DFT results

amorphous InGaZnO4, Zn atom (bonded to 4 O; 3.19 Å from the defect) at an O vacancy (charge +2; the missing O was bonded to 1 In, 1 Ga and 1 Zn; nearest metals Zn at 2.3 Å, In at 2.6 Å, Ga at 2.7 Å, Zn at 3.2 Å and In at 3.4 Å) by r2SCAN (remark: not checked against measurements; a learned potential made the glass; without the cell's charged background, about 0.2 eV higher per unit of positive charge; with the core hole its sign may differ) -> initial-state contribution to the Zn 1s binding energy shift from the average over Zn atoms in the defect-free film -0.01 eV, initial-state zinc 1s core-electron binding energy minus that of the same atom without the defect 0.03 eV